DFT results

Crystal	Space group	Case	Functional	Result	expt.
BaW2O6	Cmcm	-	hybrid DFT (HSE06)	mass density 7.95 g cm⁻³; ΔE vs. competing phases 80 meV atom⁻¹	-
monoclinic indium vanadate	C2/m, #12	-	DD-RSH-CAM with spin-orbit coupling	calculated band gap 6.28 eV	-
monoclinic fluoranil (C6O2F4)	P21/c, #14	(101) surface	r²SCAN+rVV10	γ_surf 0.14 J m⁻²	-
alpha-quartz silicon dioxide	P3221, #154	-	AFQMC on cohesion (against r²SCAN)	cohesive energy correction ΔE_coh from AFQMC 0.00 eV atom⁻¹	-
monoclinic Fe5Ge2	C2/m, #12	-	r²SCAN+DMFT at 600 K with a fixed double counting	magnetic-ion contribution to the states at the poorer edge of the DMFT gap (0 if there is no gap or a wide band sets it) 0.00 %; average long-lived magnetic moment of the Fe atoms from DMFT 1.53 μB	-
hexagonal InS2Sc	P63/mmc, #194	-	r²SCANh	calculated E_g (direct) 2.25 eV; calculated band gap with SOC 1.05 eV; mass density 4.12 g cm⁻³; ΔE vs. competing phases 50 meV atom⁻¹	-
eitelite C2MgNa2O6	-	-	diffusion Monte Carlo on cohesion (with LDA's fixed nodes, against r²SCAN)	change in cohesive energy on going from DFT to diffusion QMC -0.04 eV atom⁻¹	-
InF3	R-3c	-	DFT (r2SCAN)	mass density 4.83 g cm⁻³; atomisation energy per atom 4.06 eV atom⁻¹	density 4.39 g/cm³ (hexagonal, 298 K), cohesive energy 4.31 eV per atom (heats of formation)